Calculated properties

Compound  Symmetry  Case  Theory  Mean radial displacement of the defect's first coordination shell (positive outward) [Å]  Maximum host-atom displacement [Å]
AlHf4N3  P63/mmc, hexagonal  neutral V_Hf (6-fold site), 48-atom simulation cell  GGA-PBE  0.089  0.098